Calculated properties

Pbcn ZrO2 (110) slab in vacuum (6 cation layers), indices based on a 5.0 × 5.6 × 5.2 Å unit cell, bare surfaces, symmetry preserved by one-shot HSE06 on r²SCAN+rVV10 orbitals and geometries (remark: not checked against measurements; the Pbcn crystal isn't quite a minimum; keeps its phase only while its symmetry is held; the k-mesh can miss a band edge) => average ionization potential of the two surfaces 7.22 eV, depth of the conduction band minimum below the vacuum level, averaged over both faces 1.65 eV, theoretical bandgap energy (counting any surface states) 5.56 eV
AlH2(iPr-amd) adsorbed on Al-terminated NiAl(100), iPr-amd: N,N'-diisopropylacetamidinate by rev-vdW-DF2 (remark: some starts fell apart, so it may be short-lived) => shortest aluminum-aluminum bond from adsorbate to surface 2.54 Å, d_min(C–Al), adsorbate C to surface Al 2.12 Å, d_min(N–Al), adsorbate N to surface Al 2.02 Å, d_min(H–Al), adsorbate H to surface Al 1.72 Å, longest C-C bond length in the adsorbate 1.54 Å, longest carbon-nitrogen bond length in the adsorbate 1.55 Å